DFT results

crystal  space group  method  remark  result
Ga2AlAsTe3  Cm  r²SCAN+rVV10  -  Ga–As nearest-neighbor distance 2.46 angstrom; Al–As nearest-neighbor distance 2.50 angstrom; Ga–Te nearest-neighbor distance 2.54 angstrom
ZnFeO(BO3)  Pmc21  r²SCAN+U  -  ⟨V_Bader⟩(Zn) 8.6 Å3; ⟨V_Bader⟩(Fe) 7.8 Å3; ⟨V_Bader⟩(B) 1.6 Å3; ⟨V_Bader⟩(O) 12.5 Å3
brannerite-type copper(II) metavanadate  C2/m  r2SCAN  elastically unstable  theoretical density 4.38 g cm⁻³
magnesium hafnium fluoride (MgHfF6)  Fm-3m  r2SCAN  -  shear elastic modulus 40.8 GPa; Young's modulus 105 GPa; Poisson coefficient 0.29; theoretical density 4.18 g cm⁻³; bulk modulus −V(∂P/∂V) 83.0 GPa; universal anisotropy factor AU 2.9
Pd3Pb2As  Cmc21  r2SCAN  -  shear elastic modulus 31.6 GPa; Young's modulus 85.6 GPa; Poisson coefficient 0.35; theoretical density 11.1 g cm⁻³; bulk modulus −V(∂P/∂V) 98.3 GPa; universal anisotropy factor AU 0.35
double perovskite NaLa2IrO6  -  r2SCAN  -  occupation n_2p per O atom 4.8; centroid of the occupied O 2p PDOS (E_VBM = 0) -3.32 eV
calcium magnesium tin telluride (Ca2MgSn3Te6)  C2/m  HSE06  -  computed band gap 0.83 eV
silver magnesium platinum oxide (Ag3Mg2PtO6)  C2/m  r2SCAN  -  elastic constant C44 14.3 GPa; elastic constant C55 14.8 GPa; elastic constant C66 55.5 GPa; elastic constant C15 0.9 GPa; elastic constant C25 -0.1 GPa; elastic constant C35 -0.9 GPa
copper gallium germanide (Cu12GaGe3)  P4/mmm  r2SCAN  -  electronic density of states at the Fermi level N(EF) 0.27 per eV per atom
intermetallic Pd3Au3In  R-3m  r2SCAN  -  plasma energy ħω_p 4.49 eV; rms Fermi velocity ⟨v_F²⟩^(1/2) 7.12 ×10⁵ m/s; bulk resistivity × electron mean free path 18.4 ×10⁻¹⁶ Ω m²; smallest principal plasma frequency 3.85 eV; maximum plasma frequency 4.78 eV; best-axis ρλ 16.4 ×10⁻¹⁶ Ω m²
intermetallic VGa2Al8  C2/m  r2SCAN  -  ⟨V_Bader⟩(V) 13.8 Å3; ⟨V_Bader⟩(Ga) 19.8 Å3; ⟨V_Bader⟩(Al) 14.9 Å3
intermetallic Pd5Cu2Au5  C2/m  r2SCAN  -  interband part of Im ε(ω) at a photon energy of 0.5 eV 57; interband part of Im ε(ω) at a photon energy of 0.75 eV 34; interband part of Im ε(ω) at a photon energy of 1 eV 31; interband part of Im ε(ω) at a photon energy of 1.25 eV 27; interband part of Im ε(ω) at a photon energy of 1.5 eV 22; interband part of Im ε(ω) at a photon energy of 2 eV 16
lithium uranium vanadium sulfide (Li2UV2S6)  C2/m  r2SCAN  -  energy separation to the next valence band of the same spin 0.18 eV
CaRh2Ga2  P4/nmm  r2SCAN  -  ⟨V_Bader⟩(Ca) 13.6 Å3; ⟨V_Bader⟩(Rh) 22.6 Å3; ⟨V_Bader⟩(Ga) 15.7 Å3
MgZnGa4  Pmmm  r2SCAN  -  spectral position of the reflectivity minimum 720 nm; reflectivity at the dip 84 %
SrCuMg(PO4)2  P-1  r2SCAN  -  me* at 12° from [110] 11 m_e; me* at 12° from the ab-plane normal 45 m_e
lithium lanthanum molybdenum oxide (LiLa2MoO6)  P21/c  r²SCAN+U  -  bulk-to-shear modulus ratio 1.96; speed of sound (longitudinal) 5.22 km s⁻¹; shear wave velocity 2.87 km s⁻¹; average sound speed v_avg 3.20 km s⁻¹; ΘD 409 K; κph,min 1.1 W/(m K)
scandium aluminum telluride (Sc5Al2Te2)  Cmce  r2SCAN  -  computed band gap 0.00 eV
rubidium lanthanum niobium oxide (RbLa2NbO6)  C2/m  r2SCAN  -  average Bader charge of Rb 0.84 e; average Bader charge of La 2.16 e; average Bader charge of Nb 2.71 e; average Bader charge of O -1.31 e
intermetallic Zr8NbBi2  C2/m  r2SCAN  -  ⟨V_Bader⟩(Zr) 20.6 Å3; ⟨V_Bader⟩(Nb) 24.1 Å3; ⟨V_Bader⟩(Bi) 31.5 Å3
intermetallic Zr2NbRu  P4/mmm  r2SCAN  -  shear elastic modulus 60.2 GPa; Young's modulus 159 GPa; Poisson coefficient 0.32; theoretical density 8.29 g cm⁻³; bulk modulus −V(∂P/∂V) 148 GPa; universal anisotropy factor AU 0.18
intermetallic CaMgPtGa  C2/m  r2SCAN  metallic, and in good metals electrons carry most of the heat  bulk-to-shear modulus ratio 2.37; speed of sound (longitudinal) 3.76 km s⁻¹; shear wave velocity 1.95 km s⁻¹; average sound speed v_avg 2.19 km s⁻¹; ΘD 236 K; κph,min 0.56 W/(m K)
Ti6TaSn  Amm2  r2SCAN  -  ⟨V_Bader⟩(Ti) 14.1 Å3; ⟨V_Bader⟩(Ta) 29.6 Å3; ⟨V_Bader⟩(Sn) 27.7 Å3
Cu2CoSiS4  Pmn21  r2SCAN  -  occupation n_3d per Cu atom 9.7; centroid of the occupied Cu 3d PDOS (E_VBM = 0) -2.00 eV; occupation n_3d per Co atom 7.5; centroid of the occupied Co 3d PDOS (E_VBM = 0) -2.91 eV; occupation n_3p per Si atom 2.2; occupation n_3p per S atom 4.8
intermetallic ScPd5Au2  Pbam  r2SCAN  -  ⟨V_Bader⟩(Sc) 9.7 Å3; ⟨V_Bader⟩(Pd) 16.2 Å3; ⟨V_Bader⟩(Au) 18.4 Å3
Ta2VW3  P4/mmm  r2SCAN  -  electronic density of states at the Fermi level N(EF) 0.79 per eV per atom
NbSbO4  P-1  r2SCAN  -  ⟨V_Bader⟩(Nb) 9.5 Å3; ⟨V_Bader⟩(Sb) 18.1 Å3; ⟨V_Bader⟩(O) 14.0 Å3
zinc protactinium neptunium oxide (Zn2PaNpO8)  C2/m  r2SCAN  -  occupation n_6d per Np atom 1.6; centroid of the occupied Np 6d PDOS (E_VBM = 0) -3.90 eV; occupation n_5f per Np atom 3.5; centroid of the occupied Np 5f PDOS (E_VBM = 0) -2.37 eV; occupation n_2p per O atom 4.6; centroid of the occupied O 2p PDOS (E_VBM = 0) -2.56 eV
CoPt6Ge  Fmmm  r2SCAN  -  maximum sphere-projected spin moment 2.09 μB
lanthanum rhodium iridium germanide (La2RhIrGe2)  Pmc21  r2SCAN  -  elastic constant C44 28.1 GPa; elastic constant C55 41.6 GPa; elastic constant C66 46.3 GPa
Ga8As7N  F-43m  r2SCAN  -  optical absorption per unit volume of a small spherical particle in water between 400 and 700 nm 3.5 μm²/μm³; optical absorption per unit volume of a small spherical particle in water between 700 and 1350 nm 1.3 μm²/μm³
Ca9B2C4Cl8  Cmcm  r2SCAN  -  EFG tensor eigenvalue Vzz for B -3.29 ×10²¹ V/m²; EFG asymmetry (B) 0.07; magnitude of CQ(B) 3.23 MHz; highest zero-field quadrupole resonance frequency of the B nuclei 1.62 MHz; EFG tensor eigenvalue Vzz for C -2.28 ×10²¹ V/m²; EFG asymmetry (C) 0.15